[rMS-RPBEl] CuAg2InTiSe4 (space group No. 111) (remark: doubtful: the cell and its end members may not have kept one structure): mixing enthalpy with respect to P-43m Ag3InTiSe4 and P-43m Cu3InTiSe4 = -18.98 meV/atom
[r²SCAN] Fe5Al4Si(110) surface (space group No. 123), 8.0-Å-thick slab: near-Fermi-level density of states (DOS, window half-width ≈ 0.2 eV) = 0.516 states/eV per atom, DOS spin polarization near EF = -27.53 %, largest atomic spin magnetic moment = 2.701 μ_B